the gas-phase dissociative ionization e⁻ + SbMe2(OiPr) → SbMe(OiPr) + CH3⁺ + 2 e⁻ was studied in CCSD(T)//ωB97X-D3(BJ) (remark: not checked against measurements), where its thermodynamic energy threshold E_thr at 0 K equals 12.31 eV.

Within PBE0-D3(BJ)//ωB97X-D3(BJ), the gas-phase dissociative ionization e⁻ + SeCl(OtBu) → SeCl + OtBu⁺ (rearranged) + 2 e⁻ (remark: not checked against measurements) is found to have a thermodynamic energy threshold E_thr at 0 K of 8.21 eV.

the gas-phase dissociative ionization e⁻ + TeMe(NEt2) → TeMe⁺ + NEt2 + 2 e⁻ was studied in B2GP-PLYP-D3(BJ)//ωB97X-D3(BJ) (remark: not checked against measurements), where its thermodynamic energy threshold E_thr at 0 K equals 9.99 eV.

the gas-phase dissociative electron attachment e⁻ + W(CO)5(NMe3) → W(CO)5⁻ + NMe3 was studied in PBE0-D3(BJ)//ωB97X-D3(BJ) (remark: not checked against measurements), where its thermodynamic energy threshold E_thr at 0 K equals -0.73 eV.

the gas-phase ion-pair formation e⁻ + Ru(vtms)(CO)4 → Ru(CO)4⁻ + SiMe3(vinyl)⁺ + e⁻ (vtms: vinyltrimethylsilane) was studied in r2SCAN-D4//ωB97X-D3(BJ) (remark: not checked against measurements), where its thermodynamic energy threshold E_thr at 0 K equals 7.94 eV.

the gas-phase dissociative electron attachment e⁻ + BCl2(dmp) → BCl(dmp) + Cl⁻ (dmp: 3-dimethylaminopropyl) was studied in CCSD(T)//ωB97X-D3(BJ) (remark: not checked against measurements), where its thermodynamic energy threshold E_thr at 0 K equals 1.55 eV.

the gas-phase dissociative ionization e⁻ + As(NH2)(NHtBu)2 → As(NH2)(NHtBu) + NHtBu⁺ (rearranged) + 2 e⁻ was studied in B2GP-PLYP-D3(BJ)//ωB97X-D3(BJ) (remark: not checked against measurements), where its thermodynamic energy threshold E_thr at 0 K equals 7.67 eV.

Within r2SCAN-D4//ωB97X-D3(BJ), the gas-phase dissociative ionization e⁻ + SePh2 → SePh + Ph⁺ + 2 e⁻ (remark: not checked against measurements) is found to have a thermodynamic energy threshold E_thr at 0 K of 11.09 eV.

the gas-phase ion-pair formation e⁻ + MnCp(CO)(PH3) → MnCp(CO)⁻ + PH3⁺ + e⁻ was studied in ωB97M-V//ωB97X-D3(BJ) (remark: not checked against measurements; a ground state's spin is unsure; spin-contaminated), where its thermodynamic energy threshold E_thr at 0 K equals 9.93 eV.

the gas-phase dissociative ionization e⁻ + GaCl2(NMe2) → GaCl2 + NMe2⁺ (rearranged) + 2 e⁻ was studied in CCSD(T)//ωB97X-D3(BJ) (remark: not checked against measurements), where its thermodynamic energy threshold E_thr at 0 K equals 9.07 eV.

Within CCSD(T)//ωB97X-D3(BJ), the gas-phase ion-pair formation e⁻ + GeMe3(SMe) → GeMe2(SMe)⁺ + CH3⁻ + e⁻ (remark: not checked against measurements) is found to have a thermodynamic energy threshold E_thr at 0 K of 9.50 eV.

the gas-phase dissociative ionization e⁻ + InCp3 → InCp2⁺ (rearranged) + Cp + 2 e⁻ was studied in r2SCAN-D4//ωB97X-D3(BJ) (remark: not checked against measurements), where its thermodynamic energy threshold E_thr at 0 K equals 8.28 eV.

Within CCSD(T)//ωB97X-D3(BJ), the gas-phase dissociative electron attachment e⁻ + AlMe2(StBu) → AlMe2 + StBu⁻ (remark: not checked against measurements) is found to have a thermodynamic energy threshold E_thr at 0 K of 1.95 eV.

the gas-phase dissociative ionization e⁻ + InCl2(hfac) → InCl2⁺ + hfac + 2 e⁻ (hfac: hexafluoroacetylacetonato) was studied in PBE0-D3(BJ)//ωB97X-D3(BJ) (remark: not checked against measurements), where its thermodynamic energy threshold E_thr at 0 K equals 11.80 eV.

the gas-phase dissociative electron attachment e⁻ + TeMe(NiPr2) → TeMe + NiPr2⁻ was studied in CCSD(T)//ωB97X-D3(BJ) (remark: not checked against measurements), where its thermodynamic energy threshold E_thr at 0 K equals 0.90 eV.

the gas-phase dissociative electron attachment e⁻ + ScH(NMe2)2 → ScH(NMe2) + NMe2⁻ was studied in PBE0-D3(BJ)//ωB97X-D3(BJ) (remark: not checked against measurements), where its thermodynamic energy threshold E_thr at 0 K equals 3.32 eV.

the gas-phase dissociative electron attachment e⁻ + Hf(NMe2)3(O2CH) → Hf(NMe2)3 + O2CH⁻ was studied in ωB97M-V//ωB97X-D3(BJ) (remark: not checked against measurements), where its thermodynamic energy threshold E_thr at 0 K equals 2.55 eV.

Within CCSD(T)//ωB97X-D3(BJ), the gas-phase dissociative electron attachment e⁻ + PMe2(OiPr) → PMe2 + OiPr⁻ (remark: not checked against measurements) is found to have a thermodynamic energy threshold E_thr at 0 K of 1.92 eV.

Within PBE0-D3(BJ)//ωB97X-D3(BJ), the gas-phase reaction e + ScCl₂(NiPr₂) → ScCl(NiPr₂)⁺ + Cl + 2e with rearrangement of the fragment ion (remark: not checked against measurements) is found to have a thermodynamic energy threshold E_thr at 0 K of 10.89 eV.

Within ωB97M-V//ωB97X-D3(BJ), the gas-phase dissociative ionization e⁻ + Mg(NHMe)(NEtMe) → Mg(NHMe)⁺ + NEtMe + 2 e⁻ (remark: not checked against measurements) is found to have a thermodynamic energy threshold E_thr at 0 K of 9.91 eV.

the gas-phase dissociative electron attachment e⁻ + SiCl3(OiPr) → SiCl3 + OiPr⁻ was studied in CCSD(T)//ωB97X-D3(BJ) (remark: not checked against measurements), where its thermodynamic energy threshold E_thr at 0 K equals 3.41 eV.

Within CCSD(T)//ωB97X-D3(BJ), the gas-phase dissociative ionization e⁻ + SiF2(SMe) → SiF2 + SMe⁺ (rearranged) + 2 e⁻ (remark: not checked against measurements) is found to have a thermodynamic energy threshold E_thr at 0 K of 9.47 eV.

the gas-phase dissociative electron attachment e⁻ + CoCp(C2Me2)(CO) → Co(C2Me2)(CO) + Cp⁻ (C2Me2: 2-butyne) was studied in PBE0-D3(BJ)//ωB97X-D3(BJ) (remark: not checked against measurements; the double hybrid and the other functionals disagree), where its thermodynamic energy threshold E_thr at 0 K equals 1.13 eV.

Within ωB97M-V//ωB97X-D3(BJ), the gas-phase dissociative ionization e⁻ + Co(vtms)(CO)(NO) → Co(CO)(NO) + SiMe3(vinyl)⁺ + 2 e⁻ (vtms: vinyltrimethylsilane) (remark: not checked against measurements; spin-contaminated) is found to have a thermodynamic energy threshold E_thr at 0 K of 10.54 eV.